First-principles data

formula; method; interface energy E_int [J/m^2]
Zr2Ga on 6H-SiC (000-1); r²SCAN; 0.99
MoNi3 on GaP (110); r²SCAN; 0.69
Pd2Si on BAs (001); r²SCAN; 0.82
YGa6 on Ge (001); r²SCAN; 0.28
WP2 on 6H-SiC (000-1); r²SCAN; 1.54
Er3Si5 on ZnTe(001); r²SCAN; 0.19
Pt on c-BN (110); r²SCAN; 3.68
Cr3Ga on In2AsP (001); r²SCAN; 1.26
ScSi on Si (111), with Pd segregated at the interface; r²SCAN; 0.61
CoSi2 on InP (110); r²SCAN; 1.53
Ta2AlC on AlAs (110); r²SCAN; 1.04
CoSi2 on O-terminated diamond (111); r²SCAN; -5.11
YRh on Si (110); r²SCAN; 0.16
NbO on β-Ga2O3 (001); r²SCAN; -2.25
Tm on CdTe (110); r²SCAN; -1.93
TaNi2Ga on diamond (111); r²SCAN; 3.05
Ti on GaP (110); r²SCAN; -2.14
VPt on AlGaN2(10-10); r²SCAN; 1.54
Ni2In3 on F-terminated diamond(111); r²SCAN; -4.68
ScSi on Si (111); r²SCAN; 1.04
LaOs2 on β-Ga2O3(100); r²SCAN; -3.44
AuGa on InGaP2 (110); r²SCAN; 0.52
La2Ni3 on Si (110); r²SCAN; -1.44
NbIr on ZnO (0001); r²SCAN; -1.34
TiSi2 on Si (111), with Mo segregated at the interface; r²SCAN; 1.04
Sc3RuC4 on AlP(110); r²SCAN; 0.15
Ho on InGaAs2 (001); r²SCAN; -3.35
Cd on AlP (110); r²SCAN; 0.91
Ag on AlGaN2(10-10); r²SCAN; 2.15
YCu5 on InAlAs2 (001); r²SCAN; 0.13
VNi2 on AlN (10-10); r²SCAN; 2.82
Gd on CdZnTe2 (001); r²SCAN; -2.04